Computed values

When SrTiO₃ (perovskite, 8 f.u. cell, 4 Ba in place of Sr) (one quasi-random cell, (001) film clamped to the lattice of SrMoO3, space group Cc) is calculated with r2SCAN+rVV10 (remark: not checked against measurements; for one orientation of the dopants), the mean Sr–X distance (X = bonded atom) is 2.766 Å, the smallest nearest-neighbor distance around Sr is 2.669 Å, the effective CN of Sr atoms is 11.8, the maximum Sr displacement from the ideal position is 0.11 Å, the mean Ba–X distance (X = bonded atom) is 2.816 Å and the smallest nearest-neighbor distance around Ba is 2.747 Å.

We ran r2SCAN+rVV10 on the RP-type layered perovskite Sr₂TiO₄ ((001)-oriented film under -1% biaxial strain, space group I4/mmm) (remark: not checked against measurements) and found that its mean Sr–X distance (X = bonded atom) is 2.654 Å, its smallest nearest-neighbor distance around Sr is 2.475 Å, its effective CN of Sr atoms is 8.8, its maximum Sr displacement from the ideal position is 0.05 Å, its mean Ti–X distance (X = bonded atom) is 1.941 Å and its smallest nearest-neighbor distance around Ti is 1.919 Å.